Computed values

a-SiO₂ with a surface OH coverage of 4.1 per nm², reaction O-H* + RuO4 → O-RuO3(OH)* at a full inhibitor layer of octylphosphonic acid (bound by OctPO3H2 + OH* → PC8H18O3* + H2O; 4.1 per nm²), less one molecule per cell,, 1.45 nm² cell, gas at 10 Pa by transition-state theory on rev-vdW-DF2//r²SCAN+rVV10 (remark: not checked against measurements; an unconfirmed saddle; one patch of a glass that a learned potential made; the product can fall back, so it assumes a further step that takes 1 s; the reference layer relaxed to a lower form; the slab has a lower form; with estimated vibrations) → log10 of the net rate per site in s⁻¹, ignoring competing reactions (150 °C) -23.2, log10 of the net rate per site in s⁻¹, ignoring competing reactions (250 °C) -21.1, log10 of the net rate per site in s⁻¹, ignoring competing reactions (350 °C) -19.6
a-Si₃N₄ with an areal density of 4.3 per nm² for NH₂ and 4.3 per nm² for NH, reaction BuNH2 → C4H10N* + H* (by N-H scission, opening one of the surface's Si-N bonds; BuNH2 = butylamine), 1.16 nm² cell, gas at 10 Pa by transition-state theory on r²SCAN+rVV10 (remark: this method missed its lab check on sticking probabilities; its edge-sharing tetrahedra may be unusually reactive; one patch of a glass that a learned potential made; the product can fall back, so it assumes a further step that takes 1 s; the slab has a lower form; with estimated vibrations) → log10 of the net rate per site in s⁻¹, ignoring competing reactions (150 °C) -10.5, log10 of the net rate per site in s⁻¹, ignoring competing reactions (250 °C) -9.3, log10 of the net rate per site in s⁻¹, ignoring competing reactions (350 °C) -10.0, log10 of the net rate per site in s⁻¹, ignoring competing reactions (450 °C) -10.6